DFT-HSE06 gives CaMn₇O₁₂ (Im3̄, No. 204) (remark: not the ground state) a near-Fermi-level density of states (DOS, window half-width ≈ 0.4 eV) of 0.099 states/eV per atom, a spin polarization P close to the Fermi level of 100 % and a max. atomic spin moment m_s of 3.606 μ_B. DFT-PBEsol predicts that Hf₅Ga₆ (Cmmm, No. 65) has a near-Fermi-level density of states (DOS, window half-width ≈ 0.4 eV) of 0.494 states/eV per atom. HISS gives Vac_Ga⁰ (5-fold site) in Sc₃Cu₆Ga₅ (C2/m, No. 12) (28 atoms/cell) a near-Fermi-level density of states (DOS, window half-width ≈ 0.4 eV) of 0.359 states/eV per atom. MVS gives YPd2Ga (Pnma) a near-Fermi-level density of states (DOS, window half-width ≈ 0.4 eV) of 0.498 states/eV per atom. DFT-PBEsol predicts that Pt_Au in Sr₂AuZn₅ (P2₁/m, No. 11) (1/4 substitution) has a near-Fermi-level density of states (DOS, window half-width ≈ 0.4 eV) of 0.506 states/eV per atom. DFT-r2SCAN predicts that RuIr2Cu2Al4 (C2) has a near-Fermi-level density of states (DOS, window half-width ≈ 0.4 eV) of 0.617 states/eV per atom. DFT-PBEsol gives Nb₆PdGa (Pm3̄, No. 200) a near-Fermi-level density of states (DOS, window half-width ≈ 0.4 eV) of 1.203 states/eV per atom. AM05 predicts that Sc_Y in LaY₂Ni₄Zn₂ (C2/m, No. 12) (1/8 substitution) has a near-Fermi-level density of states (DOS, window half-width ≈ 0.4 eV) of 0.709 states/eV per atom. DFT-PBEsol gives Vac_Mn⁰ in MoMnCo₂ (P4/mmm, No. 123) (32 atoms/cell) a near-Fermi-level density of states (DOS, window half-width ≈ 0.4 eV) of 0.985 states/eV per atom, a spin polarization P close to the Fermi level of -2.45 %, a total spin magnetic moment of the cell of 6.616 μ_B and a max. atomic spin moment m_s of 1.411 μ_B. DFT-PBEsol predicts that Bi_Au in Pd₂AuSe₃ (P3̄m1, No. 164) (1/6 substitution) has a near-Fermi-level density of states (DOS, window half-width ≈ 0.4 eV) of 0.287 states/eV per atom. DFT-PBEsol gives Li_Ni in B20 nickel monosilicide (1/16 substitution) a near-Fermi-level density of states (DOS, window half-width ≈ 0.4 eV) of 0.378 states/eV per atom. DFT-r2SCAN predicts that In substituting for Sn in ScAgSn (P63mc) (1 in 12) has a near-Fermi-level density of states (DOS, window half-width ≈ 0.4 eV) of 0.232 states/eV per atom.